Simulation summary

crystal  case  theory  remark  transition level above valence band of monoclinic HfO2 (0/-1) [eV]
interstitial hydrogen close to the interface of m-HfO2(001) with amorphous SiO2  on the a-SiO2 side, 3.4 Å from interface 2, bonds: 1 O at charge +1, 1 Si at charge -1  HISS  one site in one model; a metastable level in HSE06; the same calculation in HSE06 missed its lab check  3.31